First-principles data

| crystal | space group | case | theory | result |
|---|---|---|---|---|
| wurtzite AlN | P63mc | Ga on Al's site next to Li on Al's site, charge 0, spin 1, about Cs symmetry, nucleus: Al with 4 N at 1.87 to 1.91 Å, 4.62 Å from the atom with the most spin, mean of 2 alike | HSE06 | e²qQ/h of ²⁷Al 5.17 MHz; EFG asymmetry parameter η 0.50; N↑ − N↓ in the atom's Voronoi cell -0.003 electrons; s-orbital spin population in the atom's PAW sphere -0.003 electrons; net p-electron spin within the atom's projector augmented-wave sphere -0.005 electrons; atomic d spin population ρ_d (PAW sphere) 0.003 electrons |
| α-Al2O3 | R-3c, #167 | complex of aluminum-site yttrium and aluminum-site magnesium (Y_Al–Mg_Al), charge +2, spin 3/2, about C1 symmetry, nucleus: Al with 6 O at 1.83 to 2.00 Å, 1.89 Å from the atom with the most spin | PBEsol on HSE06 geometries | e²qQ/h of ²⁷Al -2.75 MHz; N↑ − N↓ in the atom's Voronoi cell -0.005 electrons |